DFT results

r2SCAN gives an O atom (bonded to 2 In and 1 Ga; 3.25 Å from the defect) at an O vacancy holding one H (charge -1; as H on metal; the missing O was bonded to 1 In and 2 Ga; nearest metals Ga at 1.6 Å, In at 1.6 Å, Ga at 2.2 Å, In at 3.1 Å and Ga at 3.6 Å) in a-InGaZnO$_{4}$ (cooling rate 3 K/ps) (remark: such values missed their lab check; a learned potential made the glass; metals trap two of the electrons, and in HSE06 such forms are almost never as stable as charge +1) a quadrupole coupling C_Q of ¹⁷O of 4.92 MHz and a field-gradient asymmetry η of 0.58.